## interstitial O at the asymmetric 64° grain boundary (8 -9 1 12)/(3 2 -5 -18) in hcp Ru, site ranked 64 of 159 from the most stable by a learned potential, 0.8 solute atoms per nm²
DFT-r2SCAN results
remark: not checked against measurements
energy change on moving the solute from its most stable site in bulk Ru to this site (negative if bound): -1.44 eV